Q: What does r²SCAN give for the triclinic Be₆PbGe₅P₁₂(232) surface [P1] (remark: may be polar)?
A: The surface energy per unit area is 1.13 J m⁻².

Q: What does HSE06+D3 give for orthorhombic SiS₂?
A: The ΔEf is -0.74 eV per atom.
Experiment gives it a formation enthalpy of -250.6 kJ/mol (298 K).

Q: What does HSEsol give for triclinic Mg₅Be₁₁Ga₂Te₁₈ [P1]?
A: The ΔEf is -0.54 eV per atom.

Task: estimate the r²SCAN result for the tetragonal Ir₅Sn₇(211) surface [I4mm].
Answer: surface energy per unit area 1.16 J m⁻²

Task: estimate the a fit to the RPA's screening (on r²SCAN's bands) result for tetragonal CuBe₂GaTe₄ [I-4].
Answer: range-separation parameter of the model dielectric function 1.20 Å⁻¹

Q: What does r²SCAN give for CaAu3Si [P4/nmm]?
A: The ΔEf is -0.55 eV per atom.

Task: estimate the r²SCAN result for Ba2Zn(BO3)2 [C2/m].
Answer: ΔEf -2.72 eV per atom

Q: What does r²SCAN give for the tetragonal Zr₂ZnGa₅(001) surface [I-4m2]?
A: The surface energy per unit area is 1.23 J m⁻².

Q: What does HSE06 give for Zn2P2S6 [C2/m]?
A: The calculated min. direct gap is 3.66 eV, the D_calc is 2.83 g cm⁻³ and the energy relative to competing phases is 16 meV atom⁻¹.
As measured, it has a density of 3.24 g/cm³ (monoclinic, calculated from lattice parameters, X-ray).

Q: What does r²SCAN+rVV10 give for the (0001) surface of Ba2AsCl [R-3m] (remark: about 0.6 eV less on a face of like energy)?
A: The depth of the valence band maximum below the vacuum level in semilocal DFT is 3.95 eV and the electron affinity (semilocal DFT) is 2.72 eV.

Task: estimate the an optimally tuned hybrid (PBE-based) result for K7AsS2 [Cmcm].
Answer: tuned percentage of short-range HF exchange 31.7 % and spread of the WF selected for tuning 4.33 Å²

Q: What does r²SCAN+rVV10 give for tetragonal Sc₃Hf₂N₅ [I4/mmm]?
A: The ΔEf is -2.22 eV per atom.